Calculations on the (010) surface of Al5 In1 N6 (C2/m, No. 12) (4.4-Å-thick slab) with DFT-LDA (remark: doubtful: it includes the strain energy of another functional's geometry) yield a surface energy γ of 3.84 J/m2.
Calculations on the (100) surface of O5 Ta1 V1 (Pmn2_1, No. 31) (5.6-Å-thick slab) with revPBE (remark: doubtful: it includes the strain energy of another functional's geometry) yield a surface energy γ of 0.43 J/m2.
Calculations on the (001) surface of Ruddlesden-Popper Ba2PbO4 (13.4-Å-thick slab) with DFT (PBE) yield a surface energy γ of 0.53 J/m2.
With DFT (PBE), we obtain for the (11-20) surface of Al1 Ga3 N4 (P3m1, No. 156) (6.4-Å-thick slab) a surface energy γ of 1.74 J/m2.
Calculations on the (010) surface of La2GaAl2As (Imm2) (8.7 Å film) with DFT (PBEsol) yield a surface energy γ of 1.08 J/m2.
Calculations on the (001) surface of Li1 Ni1 O2 (I4_1/amd, No. 141) (4.2-Å-thick slab) with PET-OMAD-S (machine-learned potential) yield a surface energy γ of 1.40 J/m2.
Calculations on the (10-10) surface of wurtzite GaAs (P6_3mc, No. 186) (13.9-Å-thick slab) with DFT (PBEsol) yield a surface energy γ of 0.59 J/m2. As measured, GaAs (zinc-blende, F-43m) has a surface energy of 0.86 J/m² ((110) face).
With DFT (PBE), we obtain for the (010) surface of O4 Si1 Ti1 (Cmmm, No. 65) (12.7-Å-thick slab) a surface energy γ of 0.83 J/m2.
With MACE-MPA-0 (machine-learned potential), we obtain for the (010) surface of Ge1 O3 Pt1 (Cc, No. 9) (11.7-Å-thick slab) a surface energy γ of 1.08 J/m2.
Calculations on the (001) surface of Mo1 W1 (P2_1/m, No. 11) (5.2-Å-thick slab) with DFT (PBE) yield a surface energy γ of 2.96 J/m2.
Calculations on the (11-20) surface of Ag1 Au1 (R-3m, No. 166) (8.8-Å-thick slab) with DFT (PBE) yield a surface energy γ of 0.88 J/m2.
Calculations on the (110) surface of cubic BP (11.3-Å-thick slab) with PET-MAD-S 1.6 (machine-learned potential) yield a surface energy γ of 2.14 J/m2.